Formula & Symmetry & System & lab value & Theory & Remark & Result \\
\hline
zuktamrurite (FeP$_2$) & - & temperature: 600, doping: 21 & - & r2SCAN with spin-orbit coupling & - & n-type PF_max (600 K, τ = 10 fs) 31.9 μW/(cm K²); maximum n-type power factor along the best axis at 600 K (τ = 10 fs) 45.0 μW/(cm K²); conductivity effective mass m*$_c$ at 600 K for a hole concentration of 10²¹ cm⁻³ 3.17 m₀; (S²σ)_max for hole doping (CRTA, τ = 10 fs, T = 600 K) 57.5 μW/(cm K²); p-type PF_max (best axis, 600 K, τ = 10 fs) 89.2 μW/(cm K²) \\
ordered Hg$_{0.5}$Cd$_{0.5}$S & Ibam & - & - & r2SCAN+rVV10 & without LO-TO splitting & highest phonon wavenumber at q = 0 (without LO–TO splitting) 360 cm⁻¹ \\
lithium platinum hydride (LiPtH$_2$) & R$\bar{3}$m & - & - & r2SCAN meta-GGA & - & average volume per atom 8.6 A^3/atom \\
yttrium nickel gallium germanide (Y$_2$Ni$_2$Ga$_7$Ge) & I4mm & - & - & r2SCAN meta-GGA & - & formation energy -0.55 eV per atom \\
beryllium indium iodide (BeIn$_2$I$_4$) & P2$_1$ & - & - & r2SCAN+rVV10 & - & total magnetic moment per atom 0.00 Bohr magnetons per atom \\
HKMo$_3$Te$_3$ & P6$_3$/m & - & - & r2SCAN+rVV10 & - & calculated bandgap 0.00 eV \\
AlITe & Pnnm & - & - & r2SCAN+rVV10, averaged at 300 K & - & direction-averaged hole mass 0.94 m₀ \\
ilmenite-type LiNbO$_3$ & R$\bar{3}$ & - & LiNbO3 (point group 3m, R3c): density 4.7 g/cm³ (single crystal) & r2SCAN meta-GGA & - & ρ$_{calc}$ 4.41 g cm⁻³; decomposition energy (negative if stable) 31 meV per atom; E$_{coh}$ 6.07 eV per atom \\
SrCaIBr3 & P21/c & - & - & r2SCAN+rVV10 & - & static relative permittivity 8.1 \\
CsRa2LuS4 & Cmmm & - & - & r2SCAN+rVV10 & - & average volume per atom 31.6 A^3/atom \\
IOSc & C2/m & - & - & r2SCAN+D4 & - & m$_e$* 1.92 m₀ \\
NaZn2ScS4 & P3m1 & - & - & HSE06 hybrid DFT & - & calculated bandgap 2.72 eV \\